compound; space group; system; functional; result; measured
Pb2HgS3; I4/mmm; -; r²SCAN; E_f -0.48 eV per atom; -
ordered Mg2Ir2GaSi0.5Ge0.5; I4mm; -; PBEsol; mean density of states in a window of roughly ±0.4 eV centred on EF 0.280 states/eV per atom; -
RuCo3Ni4Ge4; P3m1; -; PBEsol; total magnetic moment per atom 0.08 Bohr magnetons per atom; -
wurtzite aluminium phosphide; P63mc; -0.75% biaxial strain in the (0001) plane; LDA; "lowest Γ-point phonon frequency excluding acoustic modes (imaginary reported as negative) 98.23 cm⁻¹; average ε∞ 8.416; n_avg (long-wavelength limit, mean over directions) 2.901; double refraction (ne − no) 0.074"; "unstrained AlP (F-43m): refractive index = 2.97 (at the band-gap energy); unstrained AlP (zincblende, F-43m): electronic permittivity = 7.6 (300 K)"